Formula  Symmetry  Theory  Average volume per atom [Å^3/atom]
tetragonal MgCdTe2  P4/mmm, #123  DFT (LDA)  25.7